Simulation summary

At the DFT-r2SCAN level, an In atom (bonded to 5 O; 3.70 Å from the defect) at an O vacancy (charge 0; the missing O was bonded to 2 In and 2 Zn; nearest metals Zn at 1.5 Å, Zn at 1.9 Å, In at 1.9 Å, In at 2.4 Å and Ga at 3.5 Å) in non-crystalline InGaZnO$_4$ formed by cooling at 270 kelvin per picosecond (remark: not checked against measurements; a learned potential made the glass; with the core hole its sign may differ) shows an In 1s binding energy shift in the initial-state approximation, relative to the In mean in the pristine film of 0.01 eV and an In 1s BE shift (initial state only, same atom, defective minus pristine) of -0.01 eV.

At the r2SCAN+rVV10 level, a periodic (100) heterostructure of rutile-structured TiO$_2$ and SnO$_2$ (space group P2, 3 then 1 cation planes repeated, stress-free, crystal axes of the rutile prototype) (remark: not checked against measurements; functionals disagree on whether it's polar; the cell is polar, so this may be a frozen ferroelectric's response; undoped rutile TiO2 comes out much too soft) shows an ionic contribution to the polarization based on formal charges of 7.2 μC cm⁻².

At the DFT-HSE06 level, interstitial Na in zinc-blende ZnSe [F-43m] (remark: a lower state may be missing; this method missed its lab check) shows a max. stable charge state q of 1 e and a lowest stable charge state of 0.00 e.

According to RPBE ΔSCF on r2SCAN+rVV10 geometries, an F atom (bonded to Ta; one of 3 alike) of intact adsorbed TaF5 on clean (110) surface of NiAl (surface concentration Γ = 1.08 nm⁻²) (remark: not checked against measurements) has a F 1s XPS chemical shift from F in the 1.88 Å F–Ta bond of gas-phase TaF$_5$ (work function of the adsorbate-free surface added) of -2.85 eV.

According to rev-vdW-DF2, MoBr$_3$ on Mo(110) with 5.3 preadsorbed Br atoms per nm² (supercell area of 1.12 nm²) has a net Bader charge of the adsorbate of -0.86 e, a work function shift upon adsorption of 0.63 eV and a highest harmonic vibrational frequency of the adsorbate of 260 cm-1.

At the DD-r2SCAN level, a silver-for-aluminum substitution in alpha-Al$_2$O$_3$ (energetically preferred configuration in each charge state) (remark: not checked against measurements) shows a lowest eigenvalue of the elastic dipole tensor in charge state -2, with the Fermi level at the VBM (positive for lattice expansion) of 9.4 eV, a P$_2$ (principal elastic dipole components ordered P$_1$ ≤ P$_2$ ≤ P$_3$, positive = expansive), q = -2, E$_F$ = E$_{VBM}$ of 34.7 eV and a largest eigenvalue of the defect force-dipole tensor at charge -2, with the Fermi level at the valence band edge (positive when the defect expands the lattice) of 34.7 eV.

According to DFT-r2SCAN, a Ga atom (with a share of the trapped electrons; neighbours O at 1.85, 1.87 and 1.93 Å; nearest metal Ga at 2.38 Å; 4.27 Å from the defect) at interstitial H (charge -1; as a hydroxyl; nearest metals Ga at 2.2 Å, Ga at 2.4 Å, Zn at 2.4 Å, Zn at 2.6 Å and Zn at 2.7 Å) in amorphous ternary oxide containing gallium and zinc in a mole ratio of 1 to 1 (remark: such values missed their lab check; a learned potential made the glass; metals trap two of the electrons, and in HSE06 such forms are almost never as stable as charge +1; includes a lasting rearrangement of the glass) has a ⁷¹Ga QCC (C_Q) of -25.9 MHz and a quadrupolar asymmetry of 0.27.

At the r2SCAN-D4//ωB97X-D3(BJ) level, gaseous SnCl3(NEtMe) (name: trichloro(ethylmethylamido)tin) (remark: not checked against measurements; the ion is at best metastable) shows an adiabatic IP of 7.96 eV.

At the transition-state theory on r2SCAN+rVV10 level, one Kr atom in amorphous SiO$_2$ (low density) (in the ring of 9 Si and 9 O forming one cell's limiting constriction, whose centre lies 2.76 Å from the nearest atom of the undistorted network, shortest contact 2.98 Å for Kr···O) (remark: not checked against measurements; the glass is a bond-switching model; may hold only below about 10^5 Pa; uncertain by an order of magnitude or more; a real film may be far more permeable) shows a base-10 logarithm of the gas permeability of that cell in mol/(m·s·Pa) at 25 °C in the dilute limit of -15.4.

At the ωB97M-V//ωB97X-D3(BJ) level, the gas-phase dissociative ionization e⁻ + IrCp(CO)(N2) → Ir(CO)(N2)⁺ + Cp + 2 e⁻ (remark: not checked against measurements; far from the other functionals) shows a thermodynamic threshold energy at 0 K of 11.51 eV.

According to r2SCAN+rVV10, the etch step H2O2(g) → H2O (near the surface, with no covalent bond to it) + O (on the site's own Si and its neighbour Si), with the surface's Si-Si (the named bond) parted (the first reaction of H2O2 near the Si-Si dimer bond of (*O)(*Si)(*SiH)SiH; O inserted in one of its back bonds) on Si(100)-(2×1):H with one H on each dimer atom (1.18 nm² supercell) has an O-O distance at the transition state, a bond that the reaction breaks of 1.71 Å and a minimum possible magnitude of the TS imaginary frequency of 344 cm-1.

According to RPBE//rev-vdW-DF2, CH$_3$O-covered Ir(211) (supercell area of 1.09 nm²) (remark: the surface itself rearranges; a forced packing, past saturation) has a mean formation energy per adsorbate at 13.7 per nm², referenced to CH$_4$(g), H$_2$O(g) and H$_2$(g) of 2.95 eV.